According to HSE06 hybrid DFT, cubic LiPdP (F-43m) (remark: without LO-TO splitting) has a highest zone-center phonon of 424 cm-1.
According to DFT (PBEsol), cubic InNiSb (F-43m) has a density of states within about 0.2 eV of the Fermi level of 0.368 states/eV per atom, a mean Fermi velocity of 7.498 10⁵ m/s, a shear modulus (Hill average) of 37.54 GPa, a Young's modulus (Hill average) of 99.67 GPa, an elastic constant C11 of 158.2 GPa and an elastic constant C12 of 65.40 GPa.